Relaxed structures from a DFT study of interstitial Cu at the Zn core of the 30° Shockley partial in ZnSe (F-43m)

They can include metastable forms and reference structures, such as a clean host or a free molecule. Learned potentials proposed many of the starting structures, and made any amorphous part.

The defect in the perfect supercell (CuSe288Zn288, charge +1), relaxed in r2SCAN:
577
Lattice="20.8208 -19.63 0 20.8208 19.63 0 0 0 16.0279" pbc="T T T"
Se 20.822 -17.177 0.003
Zn 23.135 -16.361 0.004
Se 16.195 -13.904 0.003
Se 23.133 -13.906 0.003
Zn 18.508 -13.086 0.003
Zn 25.443 -13.092 0.005
Se 11.569 -10.633 0.003
Se 18.508 -10.634 0.003
Se 25.444 -10.636 0.004
Zn 13.882 -9.815 0.003
Zn 20.818 -9.816 0.003
Zn 27.751 -9.826 0.014
Se 13.882 -7.362 0.003
Se 20.82 -7.362 0.003
Se 27.746 -7.368 0.003
Zn 9.257 -6.545 0.003
Zn 16.194 -6.545 0.003
Zn 23.128 -6.542 0.004
Se 9.256 -4.091 0.003
Se 16.195 -4.091 0.003
Se 23.134 -4.09 0.003
Se 30.076 -4.072 0.003
Se 37.02 -4.086 0.006
Zn 4.632 -3.273 0.003
Zn 11.569 -3.276 0.003
Zn 18.507 -3.273 0.003
Zn 25.441 -3.266 0.006
Zn 32.396 -3.258 0.014
Se 4.628 -0.819 0.003
Se 11.569 -0.82 0.003
Se 18.509 -0.819 0.003
Se 25.448 -0.817 0.003
Se 32.39 -0.813 0.004
Se 39.331 -0.817 0.004
Zn 0.005 0.001 0.004
Zn 6.942 -0.006 0.004
Zn 13.883 -0.009 0.004
Zn 20.821 -0.001 0.003
Zn 27.758 0.006 0.004
Zn 34.706 0.008 0.005
Se 13.885 2.448 0.007
Se 6.941 2.451 0.004
Se 20.824 2.452 0.003
Se 27.763 2.456 0.003
Se 34.703 2.456 0.003
Zn 9.253 3.259 0.005
Zn 16.2 3.264 0.004
Zn 23.137 3.271 0.003
Zn 30.076 3.276 0.003
Zn 37.018 3.275 0.004
Se 9.253 5.719 0.006
Se 16.199 5.721 0.005
Se 23.137 5.725 0.003
Se 30.077 5.726 0.003
Zn 11.562 6.528 0.013
Zn 18.516 6.538 0.004
Zn 25.452 6.544 0.003
Zn 32.39 6.545 0.003
Se 11.576 8.99 0.013
Se 18.514 8.994 0.005
Se 25.451 8.997 0.003
Zn 13.891 9.808 0.013
Zn 20.831 9.813 0.004
Zn 27.765 9.815 0.003
Se 13.891 12.264 0.013
Se 20.828 12.267 0.007
Se 27.764 12.268 0.003
Zn 16.207 13.097 0.013
Zn 23.145 13.087 0.004
Se 23.137 15.54 0.003
Zn 18.519 16.364 0.005
Zn 30.011 -6.497 0.109
Zn 19.666 -16.358 2.007
Se 19.664 -13.905 2.006
Se 26.603 -13.908 2.007
Zn 15.039 -13.085 2.006
Zn 21.976 -13.089 2.007
Se 15.038 -10.633 2.006
Se 21.976 -10.635 2.006
Se 28.916 -10.639 2.009
Zn 10.413 -9.815 2.006
Zn 17.35 -9.815 2.006
Zn 24.285 -9.817 2.008
Se 10.412 -7.362 2.006
Se 17.351 -7.362 2.006
Se 24.287 -7.363 2.007
Se 31.242 -7.369 2.016
Zn 12.725 -6.545 2.006
Zn 19.662 -6.544 2.006
Zn 26.589 -6.54 2.015
Zn 33.554 -6.531 2.014
Se 5.786 -4.091 2.006
Se 12.726 -4.091 2.006
Se 19.665 -4.091 2.007
Se 26.605 -4.089 2.007
Se 33.55 -4.086 2.009
Zn 8.1 -3.275 2.007
Zn 15.039 -3.276 2.007
Zn 21.975 -3.271 2.007
Zn 28.91 -3.258 2.015
Zn 35.866 -3.262 2.011
Se 1.159 -0.818 2.007
Se 8.099 -0.82 2.007
Se 15.04 -0.821 2.007
Se 21.979 -0.818 2.007
Se 28.919 -0.812 2.007
Se 35.861 -0.815 2.007
Zn 3.473 -0.002 2.007
Zn 10.412 -0.007 2.007
Zn 17.353 -0.004 2.007
Zn 24.29 0.002 2.007
Zn 31.232 0.008 2.008
Zn 38.177 0.004 2.007
Se 10.412 2.45 2.007
Se 3.471 2.452 2.007
Se 17.354 2.451 2.007
Se 24.293 2.454 2.006
Se 31.233 2.456 2.006
Se 38.173 2.455 2.006
Zn 5.783 3.266 2.007
Zn 12.725 3.262 2.008
Zn 19.668 3.268 2.007
Zn 26.605 3.274 2.006
Zn 33.547 3.276 2.007
Se 12.728 5.72 2.008
Se 19.668 5.723 2.007
Se 26.607 5.726 2.006
Se 33.546 5.727 2.006
Zn 8.092 6.533 2.011
Zn 15.043 6.536 2.008
Zn 21.983 6.542 2.007
Zn 28.92 6.545 2.006
Se 15.043 8.993 2.01
Se 21.982 8.995 2.007
Se 28.92 8.997 2.006
Zn 10.403 9.803 2.014
Zn 17.36 9.813 2.008
Zn 24.297 9.814 2.007
Se 17.357 12.267 2.008
Se 24.295 12.268 2.007
Zn 19.674 13.089 2.008
Zn 26.61 13.086 2.007
Se 19.669 15.541 2.007
Zn 21.985 16.359 2.007
Se 20.822 -17.177 4.01
Zn 23.135 -16.361 4.01
Se 16.195 -13.904 4.01
Se 23.134 -13.906 4.01
Zn 18.508 -13.087 4.01
Zn 25.444 -13.091 4.01
Se 11.569 -10.633 4.01
Se 18.507 -10.634 4.01
Se 25.446 -10.636 4.01
Zn 13.882 -9.815 4.01
Zn 20.818 -9.816 4.01
Zn 27.752 -9.817 4.01
Se 13.882 -7.362 4.01
Se 20.819 -7.363 4.01
Se 27.761 -7.363 4.01
Zn 9.257 -6.545 4.01
Zn 16.194 -6.545 4.01
Zn 23.127 -6.542 4.01
Zn 30.068 -6.538 4.011
Se 9.256 -4.091 4.01
Se 16.196 -4.091 4.01
Se 23.134 -4.09 4.01
Se 30.076 -4.088 4.01
Se 37.02 -4.089 4.01
Zn 4.632 -3.273 4.01
Zn 11.569 -3.276 4.01
Zn 18.507 -3.273 4.01
Zn 25.443 -3.268 4.01
Zn 32.388 -3.262 4.01
Se 4.629 -0.819 4.01
Se 11.569 -0.82 4.01
Se 18.509 -0.819 4.01
Se 25.449 -0.817 4.01
Se 32.39 -0.814 4.01
Se 39.331 -0.817 4.01
Zn 0.005 0.001 4.01
Zn 6.942 -0.005 4.01
Zn 13.882 -0.006 4.01
Zn 20.821 -0.001 4.01
Zn 27.758 0.007 4.01
Zn 34.705 0.007 4.01
Se 6.941 2.451 4.01
Se 13.884 2.45 4.01
Se 20.824 2.452 4.01
Se 27.763 2.457 4.01
Se 34.703 2.456 4.01
Zn 9.253 3.263 4.01
Zn 16.198 3.265 4.01
Zn 23.137 3.271 4.01
Zn 30.076 3.276 4.01
Zn 37.017 3.274 4.01
Se 9.255 5.721 4.01
Se 16.198 5.722 4.01
Se 23.138 5.724 4.01
Se 30.077 5.727 4.01
Zn 11.567 6.533 4.01
Zn 18.514 6.54 4.01
Zn 25.451 6.544 4.01
Zn 32.39 6.545 4.01
Se 11.571 8.992 4.009
Se 18.512 8.995 4.01
Se 25.451 8.997 4.01
Zn 13.885 9.812 4.01
Zn 20.829 9.814 4.01
Zn 27.765 9.815 4.01
Se 13.887 12.267 4.009
Se 20.826 12.268 4.01
Se 27.764 12.268 4.01
Zn 16.204 13.091 4.01
Zn 23.142 13.087 4.01
Se 23.137 15.54 4.01
Zn 18.516 16.362 4.01
Zn 19.666 -16.358 6.013
Se 19.664 -13.905 6.013
Se 26.603 -13.908 6.013
Zn 15.039 -13.085 6.013
Zn 21.976 -13.089 6.013
Se 15.038 -10.633 6.013
Se 21.976 -10.635 6.013
Se 28.916 -10.639 6.01
Zn 10.413 -9.815 6.013
Zn 17.35 -9.815 6.013
Zn 24.284 -9.818 6.011
Se 10.412 -7.362 6.013
Se 17.351 -7.362 6.014
Se 24.286 -7.363 6.013
Se 31.243 -7.369 6.005
Zn 12.725 -6.545 6.013
Zn 19.661 -6.544 6.013
Zn 26.589 -6.54 6.005
Zn 33.555 -6.531 6.004
Se 5.786 -4.091 6.013
Se 12.726 -4.091 6.013
Se 19.665 -4.091 6.013
Se 26.605 -4.089 6.013
Se 33.55 -4.085 6.01
Zn 8.1 -3.275 6.013
Zn 15.039 -3.276 6.013
Zn 21.975 -3.271 6.013
Zn 28.91 -3.257 6.005
Zn 35.867 -3.262 6.009
Se 1.159 -0.818 6.013
Se 8.099 -0.82 6.013
Se 15.04 -0.821 6.013
Se 21.979 -0.818 6.013
Se 28.919 -0.812 6.013
Se 35.861 -0.815 6.013
Zn 3.473 -0.002 6.013
Zn 10.412 -0.007 6.013
Zn 17.353 -0.004 6.013
Zn 24.29 0.002 6.013
Zn 31.232 0.008 6.011
Zn 38.177 0.004 6.013
Se 10.412 2.45 6.013
Se 3.471 2.452 6.013
Se 17.354 2.451 6.013
Se 24.293 2.454 6.013
Se 31.233 2.457 6.013
Se 38.173 2.455 6.013
Zn 5.783 3.265 6.013
Zn 12.725 3.262 6.011
Zn 19.668 3.268 6.013
Zn 26.605 3.275 6.013
Zn 33.547 3.276 6.013
Se 12.728 5.72 6.011
Se 19.668 5.723 6.013
Se 26.607 5.726 6.013
Se 33.546 5.727 6.013
Zn 8.092 6.533 6.009
Zn 15.043 6.536 6.011
Zn 21.983 6.542 6.013
Zn 28.92 6.545 6.013
Se 15.043 8.993 6.01
Se 21.982 8.995 6.013
Se 28.92 8.997 6.013
Zn 10.403 9.802 6.004
Zn 17.36 9.813 6.011
Zn 24.297 9.814 6.013
Se 17.357 12.267 6.011
Se 24.295 12.268 6.013
Zn 19.675 13.089 6.011
Zn 26.61 13.086 6.013
Se 19.669 15.541 6.013
Zn 21.985 16.359 6.013
Zn 30.009 -6.497 7.91
Se 20.822 -17.177 8.017
Zn 23.135 -16.361 8.016
Se 16.195 -13.904 8.017
Se 23.133 -13.907 8.017
Zn 18.508 -13.086 8.017
Zn 25.443 -13.093 8.015
Se 11.569 -10.633 8.017
Se 18.508 -10.634 8.017
Se 25.444 -10.636 8.016
Zn 13.882 -9.815 8.017
Zn 20.818 -9.816 8.016
Zn 27.751 -9.827 8.006
Se 13.882 -7.362 8.017
Se 20.82 -7.362 8.017
Se 27.746 -7.368 8.018
Zn 9.257 -6.545 8.017
Zn 16.194 -6.545 8.017
Zn 23.127 -6.542 8.016
Se 9.256 -4.091 8.017
Se 16.195 -4.091 8.017
Se 23.134 -4.09 8.017
Se 30.076 -4.072 8.018
Se 37.02 -4.086 8.013
Zn 4.632 -3.273 8.017
Zn 11.569 -3.276 8.017
Zn 18.507 -3.273 8.017
Zn 25.441 -3.266 8.014
Zn 32.396 -3.257 8.006
Se 4.628 -0.819 8.017
Se 11.569 -0.82 8.017
Se 18.509 -0.819 8.017
Se 25.448 -0.816 8.017
Se 32.39 -0.812 8.016
Se 39.331 -0.817 8.016
Zn 0.005 0.001 8.016
Zn 6.942 -0.006 8.016
Zn 13.883 -0.009 8.016
Zn 20.821 -0.001 8.017
Zn 27.758 0.007 8.016
Zn 34.706 0.008 8.015
Se 13.885 2.448 8.014
Se 6.941 2.451 8.016
Se 20.823 2.452 8.017
Se 27.763 2.456 8.017
Se 34.703 2.457 8.017
Zn 9.253 3.259 8.015
Zn 16.2 3.264 8.016
Zn 23.137 3.271 8.017
Zn 30.076 3.276 8.016
Zn 37.018 3.275 8.016
Se 9.253 5.719 8.013
Se 16.199 5.721 8.014
Se 23.137 5.725 8.017
Se 30.077 5.726 8.017
Zn 11.562 6.528 8.006
Zn 18.516 6.538 8.015
Zn 25.451 6.544 8.017
Zn 32.39 6.545 8.017
Se 11.576 8.99 8.005
Se 18.514 8.994 8.014
Se 25.451 8.997 8.017
Zn 13.891 9.808 8.007
Zn 20.831 9.813 8.016
Zn 27.765 9.815 8.017
Se 13.891 12.264 8.005
Se 20.828 12.267 8.013
Se 27.764 12.268 8.017
Zn 16.207 13.097 8.006
Zn 23.144 13.087 8.016
Se 23.137 15.54 8.017
Zn 18.519 16.364 8.015
Zn 19.667 -16.358 10.02
Se 19.665 -13.905 10.02
Se 26.601 -13.909 10.02
Zn 15.039 -13.085 10.02
Zn 21.976 -13.088 10.02
Se 15.038 -10.633 10.02
Se 21.976 -10.634 10.02
Se 28.905 -10.64 10.02
Zn 10.413 -9.815 10.02
Zn 17.35 -9.815 10.02
Zn 24.284 -9.817 10.019
Se 10.412 -7.362 10.02
Se 17.351 -7.362 10.02
Se 24.287 -7.363 10.02
Se 31.217 -7.351 9.994
Zn 12.725 -6.545 10.02
Zn 19.661 -6.544 10.02
Zn 26.587 -6.533 10.021
Zn 33.576 -6.503 9.974
Se 5.786 -4.091 10.02
Se 12.726 -4.091 10.02
Se 19.664 -4.091 10.02
Se 26.601 -4.086 10.02
Se 33.547 -4.074 10.02
Zn 8.1 -3.275 10.02
Zn 15.039 -3.276 10.02
Zn 21.974 -3.271 10.02
Zn 28.903 -3.258 10.021
Zn 35.87 -3.258 10.009
Se 1.159 -0.818 10.02
Se 8.098 -0.82 10.02
Se 15.04 -0.82 10.02
Se 21.979 -0.818 10.02
Se 28.919 -0.812 10.02
Se 35.861 -0.813 10.02
Zn 3.473 -0.003 10.02
Zn 10.412 -0.008 10.02
Zn 17.353 -0.005 10.02
Zn 24.289 0.003 10.02
Zn 31.232 0.008 10.019
Zn 38.178 0.006 10.019
Se 3.47 2.452 10.02
Se 10.412 2.45 10.02
Se 17.354 2.451 10.02
Se 24.293 2.454 10.02
Se 31.233 2.456 10.02
Se 38.173 2.456 10.02
Zn 5.782 3.264 10.019
Zn 12.729 3.251 10.016
Zn 19.669 3.267 10.02
Zn 26.605 3.274 10.02
Zn 33.547 3.276 10.02
Se 12.734 5.717 10.007
Se 19.669 5.723 10.019
Se 26.607 5.726 10.02
Se 33.546 5.726 10.02
Zn 8.089 6.529 10.009
Zn 15.054 6.529 10.02
Zn 21.984 6.541 10.02
Zn 28.92 6.545 10.02
Se 15.048 8.99 10.009
Se 21.982 8.995 10.02
Se 28.92 8.997 10.02
Zn 10.384 9.773 9.974
Zn 17.37 9.804 10.02
Zn 24.298 9.814 10.02
Se 17.363 12.262 10.007
Se 24.294 12.268 10.02
Zn 19.686 13.089 10.016
Zn 26.61 13.085 10.02
Se 19.668 15.541 10.02
Zn 21.986 16.359 10.02
Se 20.822 -17.176 12.024
Zn 23.135 -16.361 12.024
Se 16.195 -13.904 12.024
Se 23.134 -13.906 12.024
Zn 18.508 -13.086 12.024
Zn 25.443 -13.093 12.024
Se 11.569 -10.633 12.024
Se 18.508 -10.634 12.024
Se 25.443 -10.636 12.024
Zn 13.882 -9.815 12.024
Zn 20.818 -9.816 12.024
Zn 27.746 -9.821 12.024
Cu 32.397 -8.185 12.027
Se 13.882 -7.362 12.024
Se 20.819 -7.362 12.024
Se 27.747 -7.366 12.024
Zn 9.257 -6.545 12.024
Zn 16.194 -6.545 12.024
Zn 23.127 -6.542 12.024
Zn 30.019 -6.503 12.025
Se 9.256 -4.091 12.024
Se 16.195 -4.091 12.024
Se 23.133 -4.09 12.024
Se 30.075 -4.074 12.024
Se 37.018 -4.073 12.024
Zn 4.632 -3.274 12.024
Zn 11.569 -3.276 12.024
Zn 18.507 -3.274 12.024
Zn 25.438 -3.265 12.024
Zn 32.39 -3.255 12.024
Se 4.628 -0.82 12.024
Se 11.569 -0.82 12.024
Se 18.509 -0.819 12.024
Se 25.448 -0.816 12.024
Se 32.39 -0.812 12.024
Se 39.332 -0.813 12.024
Zn 0.007 0.003 12.024
Zn 6.941 -0.008 12.024
Zn 13.883 -0.008 12.024
Zn 20.821 -0.001 12.024
Zn 27.758 0.007 12.024
Zn 34.706 0.008 12.024
Se 6.937 2.449 12.024
Se 13.884 2.45 12.024
Se 20.824 2.452 12.024
Se 27.763 2.456 12.024
Se 34.703 2.456 12.024
Zn 9.249 3.251 12.024
Zn 16.2 3.261 12.024
Zn 23.137 3.271 12.024
Zn 30.076 3.276 12.024
Zn 37.018 3.275 12.024
Se 9.239 5.717 12.024
Se 16.202 5.72 12.024
Se 23.138 5.724 12.024
Se 30.077 5.726 12.024
Zn 11.569 6.402 12.025
Zn 18.52 6.535 12.024
Zn 25.452 6.544 12.024
Zn 32.39 6.545 12.024
Se 11.569 8.957 12.023
Se 18.516 8.992 12.024
Se 25.451 8.997 12.024
Zn 13.937 9.776 12.024
Zn 20.834 9.814 12.024
Zn 27.765 9.815 12.024
Se 13.92 12.282 12.023
Se 20.825 12.268 12.024
Se 27.764 12.268 12.024
Zn 16.329 13.133 12.024
Zn 23.143 13.087 12.024
Se 23.137 15.539 12.024
Zn 18.526 16.37 12.024
Zn 19.667 -16.358 14.028
Se 19.665 -13.905 14.027
Se 26.602 -13.909 14.028
Zn 15.039 -13.085 14.027
Zn 21.976 -13.088 14.028
Se 15.038 -10.633 14.027
Se 21.976 -10.634 14.027
Se 28.905 -10.64 14.027
Zn 10.413 -9.815 14.027
Zn 17.35 -9.815 14.027
Zn 24.284 -9.817 14.029
Se 10.412 -7.362 14.027
Se 17.351 -7.362 14.027
Se 24.287 -7.363 14.028
Zn 12.725 -6.545 14.027
Zn 19.662 -6.544 14.028
Zn 26.587 -6.533 14.028
Se 5.786 -4.091 14.027
Se 12.726 -4.091 14.027
Se 19.664 -4.091 14.027
Se 26.601 -4.086 14.027
Se 33.548 -4.075 14.027
Zn 8.1 -3.275 14.027
Zn 15.039 -3.276 14.027
Zn 21.974 -3.271 14.028
Zn 28.903 -3.258 14.028
Zn 35.87 -3.259 14.039
Se 1.159 -0.818 14.028
Se 8.098 -0.82 14.027
Se 15.04 -0.82 14.027
Se 21.979 -0.818 14.027
Se 28.919 -0.813 14.028
Se 35.861 -0.813 14.028
Zn 3.473 -0.003 14.028
Zn 10.412 -0.008 14.028
Zn 17.353 -0.005 14.028
Zn 24.289 0.002 14.028
Zn 31.232 0.008 14.029
Zn 38.178 0.005 14.029
Se 3.47 2.452 14.028
Se 10.412 2.45 14.028
Se 17.354 2.451 14.028
Se 24.293 2.454 14.027
Se 31.233 2.456 14.027
Se 38.173 2.455 14.027
Zn 12.729 3.25 14.032
Zn 5.782 3.264 14.029
Zn 19.669 3.267 14.028
Zn 26.605 3.274 14.028
Zn 33.547 3.276 14.028
Se 12.735 5.716 14.041
Se 19.669 5.723 14.028
Se 26.607 5.726 14.027
Se 33.546 5.726 14.027
Zn 8.09 6.529 14.039
Zn 15.054 6.529 14.027
Zn 21.984 6.541 14.028
Zn 28.92 6.545 14.027
Se 15.048 8.99 14.038
Se 21.982 8.995 14.028
Se 28.92 8.997 14.027
Zn 17.37 9.804 14.027
Zn 24.298 9.814 14.027
Se 17.364 12.262 14.041
Se 24.294 12.268 14.027
Zn 19.687 13.09 14.032
Zn 26.61 13.085 14.027
Se 19.668 15.541 14.028
Zn 21.986 16.359 14.028
Se 31.215 -7.349 14.057
Zn 33.574 -6.504 14.073
Zn 10.384 9.775 14.072
